First-principles data

When Co₄NiCuSe₈ (F-43m) is calculated with DFT-r2SCAN, the field gradient Vzz (Cu) is 0.00 ×10²¹ V/m², the field gradient Vzz (Ni) is 0.00 ×10²¹ V/m², the field gradient Vzz (Co) is -2.41 ×10²¹ V/m², the field gradient's asymmetry (Co) is 0.00, the quadrupole coupling size (Co) is 24.5 MHz and the highest NQR line (Co) is 5.25 MHz.

When Pd3Ga (Cmcm) is calculated with DFT-r2SCAN, the formation energy is -0.49 eV/atom.

We ran r²SCAN+rVV10 on Sn₂NaSbCl₈ (P2/m) and found that its volume is 28.7 Å³/atom.

When UTh₃Ca₄N₈ (R-3m) is calculated with DFT-HSE06, the theoretical gap of one spin is 2.25 eV.